AgAlSnTe4 in I-4 was studied in r2SCAN, where its powder d equals 131 pm/V, its largest d with pump and harmonic polarised alike equals 179 pm/V and its Miller ratio equals 0.204 pm/V.
Within r2SCAN, monoclinic lanthanum diphosphide in Cc, #9 is found to have a powder d of 73.9 pm/V, a largest d with pump and harmonic polarised alike of 125 pm/V and a Miller ratio of 0.038 pm/V.
chalcopyrite magnesium silicon phosphide was studied in r2SCAN, where its powder d equals 33.3 pm/V, its largest d with pump and harmonic polarised alike equals 45.5 pm/V and its Miller ratio equals 0.110 pm/V.
Within r2SCAN, tetragonal Ag2CaF8Zr in I-4, #82 is found to have a powder d of 0.47 pm/V, a largest d with pump and harmonic polarised alike of 0.65 pm/V and a Miller ratio of 0.105 pm/V.